Compound; Space group; Case; Method; Theoretical lowest direct band-gap energy E_dir [eV]
InGa2SbAs2; P3m1; -; r2SCANh; 0.227
HfZrSi2O8; I-4m2; -3% biaxial strain in the (001) plane; DFT-LDA; 5.559
AgHV2O6; R3; -; r²SCAN; 1.211
tetragonal PbTiO3; P4mm; -1.6% uniaxial strain along [001]; GW (G₀W₀@PBE); 4.610